First-principles data

Q: What does r²SCAN+rVV10 give for zinc blende GaN (stress-free)?
A: The average QTAIM atomic charge of Ga is 1.66 e and the average QTAIM atomic charge of N is -1.66 e.

Q: What does r²SCAN+rVV10 give for zinc blende GaN doped with 20.8% B on the cation sites (stress-free, one quasi-random Ga38B10N48 cell)?
A: The average QTAIM atomic charge of Ga is 1.65 e, the average QTAIM atomic charge of B is 2.20 e and the average QTAIM atomic charge of N is -1.76 e.